DFT results

## pristine Pt(111), one impact of a neutral 14.3 eV Xe atom, incident angle 45° (0° = normal), undeflected path 1.08 Å from one Pt and 1.87 Å from a second, both in the topmost layer, sample at 0 K, frame with the highest force on the projectile
r2SCAN results
remark: not checked against measurements; one trajectory, not a mean
E$_{pot}$ − E$_{pot}$(slab at rest, projectile at ∞): 6.10 eV

## bare W(100), one impact of a neutral 15 eV He atom, incident along the normal, on a line that passes 1.21 Å from W at the top and 1.58 Å from W at the top, slab at 0 K, at the moment of the greatest force on the projectile
r2SCAN results
remark: not checked against measurements; one trajectory, not a mean
E$_{pot}$ − E$_{pot}$(slab at rest, projectile at ∞): 12.71 eV